CuPt-ordered InAlP₂, P-site Ge (GeP) (next to 1 Al and 3 In), biaxial ε∥ = -2.4% in (0001) ({111} in cubic indices), 25% Ge by HSE06 => calculated E_LUMO − E_HOMO 0.000 eV
indium gallium aluminum phosphide InGa₃Al₂P₆ [P3m1, #156], Ga-site Si (SiGa) (site 2 of 3), doped with 16.7% silicon by GGA-PBE => calculated E_LUMO − E_HOMO 0.000 eV
In₃P₂Sb [P3m1, #156] by HSE06 => calculated E_LUMO − E_HOMO 0.171 eV
Ca3PI3 [Pm-3m], neutral I vacancy, 28-atom cell by HSE06 => calculated E_LUMO − E_HOMO 1.125 eV, net magnetic moment of the simulation cell (spin only) 1 μB, maximum site-projected spin moment 0.054 μB
Sn₅SiGe₆ [P31m, #157] by r²SCAN => calculated E_LUMO − E_HOMO 0.000 eV
AlBNP [P6̄m2, #187], Al-site Sn (SnAl), doped with 11.1% tin by r²SCAN+D3(BJ) => calculated E_LUMO − E_HOMO 0.000 eV
In₂Ga₂AsSb₃ [P1, #1] by r²SCAN+D3(BJ) => calculated E_LUMO − E_HOMO 0.030 eV
MgCdZn2O4 [Pm], N substituting for O (next to 1 Cd, 2 Mg and 1 Zn), 1 in 16 by HSE06@PBE => calculated E_LUMO − E_HOMO 1.574 eV, net magnetic moment of the simulation cell (spin only) 1 μB, maximum site-projected spin moment 0.208 μB
Ge7Sn [P3m1], P substituting for Ge (site 6 of 7), 1 in 28 by LDA => calculated E_LUMO − E_HOMO 0.000 eV
Ge₅Si [P3m1, #156], Si-site P (PSi) (site 2 of 2), 1 out of 6 by HSEsol (remark: doubtful: the moment doesn't fit the electron count, so bands are partly filled on this k-mesh) => calculated E_LUMO − E_HOMO 0.000 eV, net magnetic moment of the simulation cell (spin only) 0.500 μB, maximum site-projected spin moment 0.027 μB
Be₄TeO₇ [F4̄3m, #216] by HSE06@PBE => calculated E_LUMO − E_HOMO 3.297 eV
Ga₂SeS [P6̄m2, #187], S-site Br (BrS), doped with 25% bromine by rev-vdW-DF2 => calculated E_LUMO − E_HOMO 0.000 eV
beta-GaSe, Se-site Bi (BiSe), 25% Bi doping, -0.8% biaxial strain in the (0001) plane by LDA => calculated E_LUMO − E_HOMO 0.000 eV
ZrSSe [Imma, #74], Se-site Te (TeSe), 1 out of 8 by AM05 => calculated E_LUMO − E_HOMO 0.044 eV
Al2Ga2AsPSb2 [Pm], Si substituting for Al (next to 1 As and 3 Sb), 25% Si by GGA-PBE => calculated E_LUMO − E_HOMO 0.000 eV
chalcopyrite AgInSe₂ [I4̄2d, #122], Ag-site Mg (MgAg), 1 out of 8 by PBE+D3(BJ) => calculated E_LUMO − E_HOMO 0.000 eV